[r2SCAN+U+rVV10] Br5CdKMn [#15]: ΔH_f = -1.32 eV atom⁻¹
[r2SCAN+rVV10] CeSiI [P-3m1]: ΔH_f = -1.19 eV atom⁻¹
[r2SCAN meta-GGA] GaPO4 [Cc]: ΔH_f = -2.29 eV atom⁻¹ [lab value: GaPO4 (trigonal, P3121): formation enthalpy = -1413 kJ/mol, or -2.441 eV/atom]
[r2SCAN meta-GGA] Ag4Au4Mg [#139]: ΔH_f = -0.16 eV atom⁻¹
[r2SCAN meta-GGA] GaRuZr [#189]: ΔH_f = -0.65 eV atom⁻¹
[r2SCAN+U] CoAs2Te2O10 [P-1]: ΔH_f = -1.26 eV atom⁻¹
[r2SCAN meta-GGA] Ge6Ni7Zr4 [#229]: ΔH_f = -0.63 eV atom⁻¹
[r2SCAN meta-GGA] InRh4Ti5 [#123]: ΔH_f = -0.69 eV atom⁻¹
[r2SCAN meta-GGA] PtRuTi2 [#123]: ΔH_f = -0.82 eV atom⁻¹
[r2SCAN+rVV10] GaInSSe [#164]: ΔH_f = -0.67 eV atom⁻¹
[r2SCAN meta-GGA] K4Ti2(O2)2F8·H2O [#15]: ΔH_f = -2.65 eV atom⁻¹
[r2SCAN+U] BCeCrO5 [#15]: ΔH_f = -2.92 eV atom⁻¹
[r2SCAN meta-GGA] Al14Ru [#136]: ΔH_f = -0.06 eV atom⁻¹
[r2SCAN meta-GGA] CaGa4Pt2Sc [#38]: ΔH_f = -0.88 eV atom⁻¹
[r2SCAN meta-GGA] Co10HfSc [#47]: ΔH_f = -0.09 eV atom⁻¹
[r2SCAN meta-GGA] As2Mn3 [#36]: ΔH_f = -0.40 eV atom⁻¹